DFT-r2SCAN predicts that rhombohedral As3LaZn3 (space group #148) has a basal-plane hole effective mass of 0.36 mₑ and a c-axis hole mass mh,c of 0.73 mₑ.